Calculated properties

1. NbTiSr2O6 (I4/m, #87): GGA-PBE formation energy from the elements -3.04 eV/atom
2. Ni3CoGe2Si2 (Pm, #6), (010)-plane biaxial strain: +0.8%: LDA DOS within ~0.2 eV of E_F 0.312 states/eV per atom